Crystal; Functional; Length of the breaking C-H bond in the transition state [angstrom]; Length of the forming H-O bond in the transition state [angstrom]; abs(ν_imag) at the TS, rigid slab [cm⁻¹]; Transition-state net Bader charge of the adsorbate [e]; Zero-point energy correction to the forward activation energy [eV]
C2H4* + O* → CH2CH* + OH* on Co(0001); rev-vdW-DF2; 1.50; 1.24; 1512; -1.19; -0.14